BaMgCu (space group P4/nmm, #129), at the lattice parameters of BaMgAu / HSE06 (remark: without LO-TO splitting) / highest optical phonon frequency at Γ: 236 cm^-1
Ge$_3$S$_5$Se (space group Cm, #8) / rVV10 (remark: without LO-TO splitting) / highest optical phonon frequency at Γ: 350 cm^-1
Rb$_4$PbP$_2$ (space group R$\bar{3}$m, #166) / PBEsol (remark: without LO-TO splitting) / highest optical phonon frequency at Γ: 213 cm^-1
TaSi$_3$C$_4$ (space group P3m1, #156) / MACE-MPA-0 (machine-learned potential) (remark: without LO-TO splitting) / highest optical phonon frequency at Γ: 798 cm^-1
NaTlCdTe$_2$ (space group C2/m, #12) / PET-OMAD-S (machine-learned potential) (remark: without LO-TO splitting) / highest optical phonon frequency at Γ: 168 cm^-1
Zr$_2$CoNi (space group P2$_1$/m, #11), (001) biaxial strain, ε = -0.5% / MACE-MPA-0 (machine-learned potential) (remark: without LO-TO splitting) / highest optical phonon frequency at Γ: 194 cm^-1
CsMg$_4$As$_3$ (space group P4/mmm, #123) / PET-OMAD-S (machine-learned potential) (remark: without LO-TO splitting) / highest optical phonon frequency at Γ: 299 cm^-1
WCu$_4$ (space group R$\bar{3}$m, #166) / r2SCAN (remark: without LO-TO splitting) / highest optical phonon frequency at Γ: 250 cm^-1
Au$_2$AgPd$_3$In$_2$ (space group C222, #21) / PBEsol (remark: without LO-TO splitting) / highest optical phonon frequency at Γ: 183 cm^-1
K$_3$Sr$_3$P$_2$Sb (space group P$\bar{6}$2m, #189) / PET-OMAD-S (machine-learned potential) (remark: without LO-TO splitting) / highest optical phonon frequency at Γ: 205 cm^-1
AlLaZnIn2 (space group I4mm) / SevenNet-0 (machine-learned potential) (remark: without LO-TO splitting) / highest optical phonon frequency at Γ: 281 cm^-1
TiNb2C2 (space group Immm) / PBEsol (remark: without LO-TO splitting) / highest optical phonon frequency at Γ: 655 cm^-1
ScRhTe (space group F$\bar{4}$3m, #216), (001) biaxial strain, ε = +1.5% / PBEsol (remark: without LO-TO splitting) / highest optical phonon frequency at Γ: 230 cm^-1
Nb$_2$GaAl$_3$ (space group R$\bar{3}$m, #166), external pressure of 6 GPa / MACE-MPA-0 (machine-learned potential) (remark: without LO-TO splitting) / highest optical phonon frequency at Γ: 567 cm^-1
GeSi$_4$ (space group I$\bar{4}$m2, #119), external pressure of 0.5 GPa / GFN1-xTB (tight binding) (remark: without LO-TO splitting) / highest optical phonon frequency at Γ: 444 cm^-1
Ta$_2$CrIr (space group P4/mmm, #123), (001) biaxial strain, ε = -3.6% / BLYP (remark: without LO-TO splitting) / highest optical phonon frequency at Γ: 260 cm^-1